DFT results

Crystal	Space group	System	Theory	Remark	Dissolution enthalpy under solute-saturated conditions [eV]	Volume change of the host lattice [Å³ per solute atom]
alpha-Ta2C	P-3m1	isolated Ag impurity	r2SCAN meta-GGA	it replaces Ta	3.28	1.1